According to r2SCAN, BaFe2HoO5 (Pmma, no. 51) has a Néel temperature excluding 4f moments of 362 K, a bandwidth of the spin-wave dispersion of 83 meV, a maximum magnon velocity v_max of 32 km s⁻¹ and a lowest spin-wave speed c_min of 8.4 km s⁻¹.

According to r2SCAN, DyCr4Al8 (I4/mmm) has a Néel temperature excluding 4f moments of 1710 K and a maximum magnon velocity v_max of 130 km s⁻¹.